single W adatom on Cu(111) with 0.25 ML Ni substituted into the top layer
functional: transition-state theory on PBEsol with r²SCAN+rVV10's prefactor
remark: not checked against measurements; the added element's arrangement is assumed
rate per path of hopping in the easiest direction (25 °C): 0.012 s⁻¹
rate per path of hopping in the easiest direction (100 °C): 8.2 s⁻¹
rate per path of hopping in the easiest direction (250 °C): 14000 s⁻¹
rate per path of hopping in the easiest direction (400 °C): 910000 s⁻¹

gas-phase protolysis Ru(EtCp)(dmpd) + HCOOH → Ru(HCOO)(dmpd) + EtCpH, EtCpH: 1-ethylcyclopentadiene, dmpd: 2,4-dimethylpentadienyl
functional: ωB97M-V//ωB97X-D3(BJ)
remark: this method missed its lab check on activation energies
activation enthalpy at 298 K (from separated reactants, singlet path): 159.1 kJ/mol

beta-Si3N4 (P63/m), Ge on Si's site next to P on Si's site, charge 0, spin 1/2, about C1 symmetry, nucleus: Si with 4 N at 1.66 to 1.74 Å, 2.99 Å from the atom with the most spin
functional: HSE06
remark: this charge is never the stable one; the isotropic part lacks core polarization
principal ²⁹Si hyperfine value (smallest in size): -37.9 MHz
principal ²⁹Si hyperfine value (middle in size): -38.1 MHz
principal ²⁹Si hyperfine value (largest in size): -50.0 MHz

polar orthorhombic (Pca21) Hf0.25Zr0.75O2 with Ti on 6.25% of the cation sites, stress-free, one quasi-random Zr23Hf7Ti2O64 cell, uniform polarization reversal with the polar and spacer layers swapping roles
functional: r²SCAN+rVV10
remark: not checked against measurements; another path to the same state is lower
switching barrier: 78.4 meV per formula unit